First-principles data

When Ba2TiPoO6 in Fm-3m is calculated with HSE06, the calculated band gap Eg is 3.35 eV.